gaseous Si(O)H2 (name: dihydridooxosilicon) was studied in ωB97M-V//ωB97X-D3(BJ), where its Si 3p component of the MO hosting the attached electron after geometry relaxation of the anion equals 51 %, its O 2p component of the MO hosting the attached electron after geometry relaxation of the anion equals 22 %, its Si 3s component of the MO hosting the attached electron after geometry relaxation of the anion equals 12 %, its H 1s component of the MO hosting the attached electron after geometry relaxation of the anion equals 8 %, its fraction of the relaxed anion's excess-electron orbital outside the occupied free-atom shells equals 7 % and its RMS orbital radius of the additional electron in the relaxed negative ion equals 1.9 angstrom. gaseous SiMeF (name: fluoro(methyl)silicon) was studied in ωB97M-V//ωB97X-D3(BJ), where its Si 3p component of the MO hosting the attached electron after geometry relaxation of the anion equals 88 %, its F 2p component of the MO hosting the attached electron after geometry relaxation of the anion equals 4 % and its RMS orbital radius of the additional electron in the relaxed negative ion equals 2.2 angstrom. Within ωB97M-V//ωB97X-D3(BJ), gaseous Si(iPr)F3 (name: trifluoro(isopropyl)silane) (remark: the ion is at best metastable) is found to have a Si 3p component of the MO hosting the attached electron after geometry relaxation of the anion of 42 %, a Si 3s component of the MO hosting the attached electron after geometry relaxation of the anion of 24 %, a F 2p component of the MO hosting the attached electron after geometry relaxation of the anion of 17 %, a fraction of the relaxed anion's excess-electron orbital outside the occupied free-atom shells of 9 % and an RMS orbital radius of the additional electron in the relaxed negative ion of 1.9 angstrom. Within ωB97M-V//ωB97X-D3(BJ), gaseous SiMe2(nPr) (name: dimethyl(propyl)silicon) is found to have a Si 3p component of the MO hosting the attached electron after geometry relaxation of the anion of 60 %, a Si 3s component of the MO hosting the attached electron after geometry relaxation of the anion of 19 %, a H 1s component of the MO hosting the attached electron after geometry relaxation of the anion of 9 %, a C 2p component of the MO hosting the attached electron after geometry relaxation of the anion of 6 % and an RMS orbital radius of the additional electron in the relaxed negative ion of 2.0 angstrom. Within ωB97M-V//ωB97X-D3(BJ), gaseous Si(CF3)Cl2 (name: dichloro(trifluoromethyl)silicon) is found to have a Si 3p component of the MO hosting the attached electron after geometry relaxation of the anion of 38 %, a Si 3s component of the MO hosting the attached electron after geometry relaxation of the anion of 28 %, a Cl 3p component of the MO hosting the attached electron after geometry relaxation of the anion of 22 % and an RMS orbital radius of the additional electron in the relaxed negative ion of 1.9 angstrom. gaseous SiHI2 (name: diiodosilyl radical) was studied in ωB97M-V//ωB97X-D3(BJ), where its Si 3p component of the MO hosting the attached electron after geometry relaxation of the anion equals 37 %, its I 5p component of the MO hosting the attached electron after geometry relaxation of the anion equals 34 %, its Si 3s component of the MO hosting the attached electron after geometry relaxation of the anion equals 21 %, its H 1s component of the MO hosting the attached electron after geometry relaxation of the anion equals 6 % and its RMS orbital radius of the additional electron in the relaxed negative ion equals 2.2 angstrom. Within ωB97M-V//ωB97X-D3(BJ), gaseous SiMe2Ph (name: dimethyl(phenyl)silicon) is found to have a Si 3p component of the MO hosting the attached electron after geometry relaxation of the anion of 58 %, a Si 3s component of the MO hosting the attached electron after geometry relaxation of the anion of 18 %, a C 2p component of the MO hosting the attached electron after geometry relaxation of the anion of 12 %, a H 1s component of the MO hosting the attached electron after geometry relaxation of the anion of 6 % and an RMS orbital radius of the additional electron in the relaxed negative ion of 2.1 angstrom.